compound; space group; case; functional; net p-electron spin within the atom's projector augmented-wave sphere [electrons]
monoclinic HfO2; -; Ag interstitial (Ag_i), charge +2, spin 1/2, about Ci symmetry, nucleus: O with 1 Ag at 2.07 Å and 3 Hf at 2.13 to 2.23 Å, 2.07 Å from the atom with the most spin, mean of 2 alike; HSE06; 0.135
alpha-Al2O3; R-3c; pair made of a Si-for-Al substitution and a N-for-O substitution (SiAl–NO), charge +1, spin 1/2, about C1 symmetry, nucleus: O with 4 Al at 1.85 to 2.03 Å, 2.72 Å from the atom with the most spin; HSE06; 0.030